Calculated properties

HfZrGa₂ [No. 38] was studied in HSE06 (remark: doubtful: it includes the strain energy of another functional's geometry), where its formation energy from the elements equals -0.66 eV per atom.
Within r2SCAN+SOC, Nb₃N [No. 187] is found to have a formation energy from the elements of -0.46 eV per atom.